Simulation summary

Within r2SCAN+rVV10, Pca2₁ HfO2:C (3.12% anion-site substitution, 3.12% of O sites vacant for charge compensation) (supercell of Hf32C2O60, σ_ij = 0 for all components) is found to have a volume per cation site of 33.07 Å³ and a mean polar displacement of the anions from their fluorite sites of 0.280 Å. Y/V co-substituted Pca2₁ ZrO2 (Y on 3.12% of cation sites, V on 3.12% of cation sites) (zero pressure, single Zr30YVO64 SQS realization, lowest switching path found with all atoms free to move independently, 32 f.u.) was studied in r2SCAN+rVV10, where its volume per cation site (at the transition state) equals 34.11 Å³ and its theoretical band gap (at the transition state) equals 2.52 eV. Within r2SCAN+rVV10, Pbcn-phase HfO2 with Mg and Mo substituting 3.12% and 3.12% of the cations, respectively (stress-free, Hf30MgMoO64 SQS supercell, one configuration) is found to have a volume per cation site of 36.24 Å³. Within r2SCAN+rVV10, Cd-doped wurtzite ZnS with Cd on 41.7% of cation sites (fully relaxed, one Zn28Cd20S48 SQS, uniform switching through the layered hexagonal (P6_3/mmc) structure) is found to have a volume per cation site (at the transition state) of 42.55 Å³, a c/a ratio (at the transition state) of 1.400 and a theoretical band gap (at the transition state) of 1.85 eV. orthorhombic Pca2_1 Hf0.5Zr0.5O2 with Al and Sc on 3.12% and 3.12% of the cation sites and compensating V_O on 1.56% of the O sites (σ = 0, Hf15Zr15AlScO63 SQS (one configuration), homogeneous P reversal through P4_2/nmc) was studied in r2SCAN+rVV10, where its volume per cation site (at the transition state) equals 33.39 Å³ and its theoretical band gap (at the transition state) equals 4.52 eV. Within r2SCAN+rVV10, Mg-substituted polar orthorhombic Hf0.25Zr0.75O2 with Mg on 3.12% of cation sites and 1.56% of the O sites vacant to compensate it (stress-free cell, one SQS of composition Zr24Hf7MgO63, uniform +P to -P reversal, polar ↔ spacer layers) is found to have a volume per cation site (at the transition state) of 33.78 Å³ and a theoretical band gap (at the transition state) of 4.28 eV. Within r2SCAN+rVV10, Ba-doped m-HfO2 (P21/c), 6.25 cat% Ba, with 3.12% compensating O vacancies (epitaxially strained to the (111) plane of the polar phase at +2% biaxial strain, in its own lowest-energy orientation, single Hf30Ba2O62 SQS) (remark: the monoclinic phase is strongly distorted) is found to have a volume per cation site of 35.96 Å³ and a mean in-plane stress (positive if tensile) of 4.9 GPa. Within r2SCAN+rVV10, Sc-substituted polar orthorhombic HfO2 with Sc on 12.5% of cation sites and 3.12% of the O sites vacant to compensate it (epitaxially strained to the (001) plane of the polar phase at 0% biaxial strain, in its own lowest-energy orientation, single Hf28Sc4O62 SQS) is found to have a volume per cation site of 33.08 Å³ and a mean in-plane stress (positive if tensile) of 0.0 GPa. layered hexagonal (held flat) AlN with Si on 6.25% of the cation sites and compensating vacancies on 2.08% of the cation sites (clamped to the wurtzite phase's (0001) plane at +1% biaxial strain, one quasi-random Al44Si3N48 cell) was studied in r2SCAN+rVV10, where its volume per cation site equals 18.44 Å³, its c/a ratio equals 1.395 and its mean in-plane stress (positive if tensile) equals -24.9 GPa. Within r2SCAN+rVV10, sphalerite-structure GaN:(Be,Hf) with 8.33 at.% Be and 8.33 at.% Hf relative to all cations (stress-free, Ga40Be4Hf4N48 SQS supercell, one configuration) is found to have a volume per cation site of 22.59 Å³. La,H-codoped polar orthorhombic ZrO2 (Pca2₁) with La on 6.25% of cation sites and H on 3.12% of anion sites (σ = 0, Zr30La2O62H2 SQS (one configuration), homogeneous P reversal through P4_2/nmc) was studied in r2SCAN+rVV10, where its volume per cation site (at the transition state) equals 34.64 Å³ and its theoretical band gap (at the transition state) equals 4.43 eV. Ca/Nb co-substituted Pca2₁ ZrO2 (Ca on 3.12% of cation sites, Nb on 6.25% of cation sites) (stress-free, single Zr29Nb2CaO64 special quasirandom structure, collective polarization reversal through the Pbcm intermediate with oxygen crossing the cation planes) was studied in r2SCAN+rVV10, where its volume per cation site (at the transition state) equals 33.07 Å³ and its theoretical band gap (at the transition state) equals 3.70 eV. Pca2₁ ZrO2:N (3.12% anion-site substitution, 1.56% of O sites vacant for charge compensation) ((111) film at +2% biaxial strain, Zr32O61N2 cell, lowest unconstrained path found for polarization reversal in 32 formula units) was studied in r2SCAN+rVV10, where its volume per cation site (at the transition state) equals 34.42 Å³ and its theoretical band gap (at the transition state) equals 3.82 eV. w-AlN with 6.25% Hf and 2.08% compensating vacancies on the cation sublattice (film orientation (0001), biaxial strain -3%, one Al44Hf3N48 SQS, switching path: uniform, via layered hexagonal) was studied in r2SCAN+rVV10, where its volume per cation site (at the transition state) equals 18.86 Å³, its c/a ratio (at the transition state) equals 1.543 and its theoretical band gap (at the transition state) equals 3.30 eV. Si,Sn co-doped antipolar orthorhombic Pbca HfO2 with 6.25% Si and 6.25% Sn on the cation sites (stress-free, Hf28Si2Sn2O64 SQS supercell, one configuration) was studied in r2SCAN+rVV10, where its volume per cation site equals 32.49 Å³. Gd-substituted polar orthorhombic Hf0.5Zr0.5O2 with Gd on 12.5% of cation sites and 3.12% of the O sites vacant to compensate it ((001) film, in-plane biaxial strain -2%, a single quasi-random Hf14Zr14Gd4O62 configuration, best (lowest) unconstrained path found for reversing P in 32 f.u.) was studied in r2SCAN+rVV10 (remark: 4f levels left out), where its volume per cation site (at the transition state) equals 33.53 Å³ and its theoretical band gap (at the transition state) equals 3.99 eV.